{"compound": "GaN capped with SiO₂ on its polar surfaces", "system": "N atom (bonded to 1 Si at 1.76 Å and 3 Ga at 1.98 to 2.04 Å; bonded to the added Si; 1.4 Å into the GaN from the interface at the Ga face (0001) of GaN) at a Ga dangling bond (backed by three N) with Si in place of the Ga (charge +1; spin moment 1 μB; 0.9 Å into the GaN from the interface at the Ga face (0001) of GaN) in a stack", "method": "r2SCAN ΔSCF on HSE06 geometries", "remark": "atoms' shifts narrowly missed their lab check; one small model of the interface; the mean of any spin-split line", "N 1s chemical shift relative to the same atom in the absence of the defect [eV]": 1.02}
{"compound": "cubic diamond (C)", "system": "substitutional platinum, charge +1, spin 1/2, about C3v symmetry, nucleus: C with 4 C at 1.52 to 1.54 Å, 3.65 Å from the atom with the most spin, mean of 3 alike", "method": "hybrid DFT (HSE06)", "A_iso(¹³C) [MHz]": 7.10, "dipolar part of the ¹³C hyperfine interaction, (A∥ − A_iso)/2 [MHz]": 1.20, "atomic spin population (Voronoi partitioning) [electrons]": 0.008, "integrated s spin density inside the atomic PAW sphere [electrons]": 0.001, "p-orbital spin population in the atom's PAW sphere [electrons]": 0.005}
{"compound": "α-cristobalite SiO₂(101) surface with 4.9 single silanol groups per nm²", "system": "band of the O-H stretch of hydrogen-bonded OH bonded to Si (one mode per cell) at the reacting site before the step O-HfCl3* + MeNH2 → O-HfCl2(NHMe)* + HCl (earlier: HfCl4 binds at O-H and loses Cl as HCl), computational cell 1.6 nm² in area", "method": "DFT (PBEsol)", "remark": "not checked against measurements; rough, from few k-points", "infrared intensity per cell, sum of the two in-plane polarizations [km/mol]": 790}
{"compound": "clean Ru(0001)", "system": "band of the antisymmetric C-H stretch of CH3 bonded to two Ru (one mode per cell) at the reacting site after the step AlMe3 → AlMe2* + Me*, computational cell 1.0 nm² in area", "method": "r2SCAN+rVV10", "remark": "such values missed their lab check in r2SCAN+rVV10; the product may have lower forms", "ν̃_harm [1/cm]": 3040, "anharmonic vibrational frequency in the Morse approximation [1/cm]": 2902, "ω_harm (D in place of H) [1/cm]": 2251}
{"compound": "Si₂H₆* → SiH₃SiH₂* + H* on the Si-terminated Mo₃Si(110) surface with 3.7 N(CH₃)₂/nm² preadsorbed", "system": "slab area 1.35 × 10⁻¹⁴ cm² per cell", "method": "harmonic transition-state theory on r2SCAN+rVV10//rev-vdW-DF2", "remark": "the same calculation in rev-vdW-DF2 missed its lab check on clean surfaces' barriers; the saddle has no imaginary mode on a rigid slab; the layer rearranges into a higher form than its reference, and a lower one may exist; the search may have missed a lower arrangement of the layer", "log10 of the reactive sticking coefficient at 300 °C, neglecting site blocking by the layer": 0.0}
{"compound": "monoclinic HfO₂", "system": "pair made of nitrogen substituting for oxygen and barium substituting for hafnium, charge +2, spin 1/2, on the O site with 3 Hf at a mean 2.08 Å, about C1 symmetry, nucleus: Ba with 9 O at 2.32 to 3.16 Å and 1 N at 2.85 Å, part of the defect, 2.85 Å from the atom with the most spin", "method": "DD-PBE0 on HSE06 geometries", "e²qQ/h of ¹³⁷Ba [MHz]": 169, "atomic spin population (Voronoi partitioning) [electrons]": 0.002}
{"compound": "InGaZnO4 (R3m) with Re on 11.1% of the Zn sites (1.4×10²¹ cm⁻³)", "system": "crystal with Ga and Zn in separate layers, periodic array of neutral dopants, at the undoped r2SCAN lattice, site symmetry 1, no spin-orbit coupling", "method": "HSE06 on r2SCAN geometries", "remark": "not checked against measurements; another form is close in energy, and other methods may prefer it", "calculated centre of the second-lowest majority-spin Re d defect level in the gap relative to the valence-band edge [eV]": 1.51, "calculated bottom of the second-lowest majority-spin Re d level in the gap (above the valence band edge) [eV]": 1.50, "calculated top of the second-lowest majority-spin Re d level in the gap (above the valence band edge) [eV]": 1.52, "second-lowest majority-spin Re-d gap level occupancy [%]": 100, "share on Re of the second-lowest majority-spin Re d level in the gap [%]": 67}
{"compound": "amorphous InGaZnO_x (In/Ga/Zn molar ratio 10/1/1)", "system": "In atom (bonded to 6 O; 3.64 Å from the defect) at an O vacancy with one H 2.5 Å away (charge -1; as H on metal; the missing O was bonded to 2 In and 1 Ga; the metals nearest to the vacant site are In at 1.4 Å, Ga at 1.6 Å, In at 2.2 Å, In at 3.2 Å and In at 3.5 Å)", "method": "DFT (r2SCAN)", "remark": "not checked against measurements; a learned potential made the glass; metals trap two of the electrons, and in HSE06 such forms are almost never as stable as charge +1; without the cell's charged background, about 0.2 eV higher per unit of positive charge; with the core hole its sign may differ", "In 1s binding energy shift in the initial-state approximation, relative to the In mean in the pristine film [eV]": -0.37, "defect-induced initial-state shift in the In 1s binding energy of the same atom [eV]": 0.09}